Simulation summary

We ran r²SCAN+rVV10 on amorphous Ge28Se49Te23 (remark: a learned potential made the glass) and found that its harmonic c$_V$ at 100 K is 0.199 J/(g K), its harmonic c$_V$ at 150 K is 0.236 J/(g K), its harmonic c$_V$ at 200 K is 0.253 J/(g K), its harmonic c$_V$ at 250 K is 0.263 J/(g K), its harmonic c$_V$ at 300 K is 0.268 J/(g K) and its harmonic c$_V$ at 400 K is 0.274 J/(g K).